DFT results

Task: estimate the r2SCAN-D4//ωB97X-D3(BJ) result for the gas-phase dissociative electron attachment e⁻ + TaCl3(OiPr) → TaCl2(OiPr) + Cl⁻ (remark: not checked against measurements).
Answer: 0 K thermochemical threshold energy 0.86 eV

Q: What does ωB97M-V//ωB97X-D3(BJ) give for the electron-attachment-induced fragmentation of vapor-phase PbH₄ into PbH₃⁻ and neutral H (remark: not checked against measurements)?
A: The 0 K thermochemical threshold energy is 0.71 eV.